Computed values

Within PBEsol, NaO3RbTi (C2/c) is found to have a mean electron mass of 1.80 m_e.

A two-dimensional structure of Bi3SbTe6 (Pm) (2 layers) was studied in rev-vdW-DF2, where its mean electron mass equals 0.08 m_e.

Within r²SCAN, Cs2TeBr5Cl (I4mm) is found to have a mean electron mass of 0.45 m_e.

Within PBEsol, AlIn2N8Sc5 (P2) is found to have a mean electron mass of 0.45 m_e.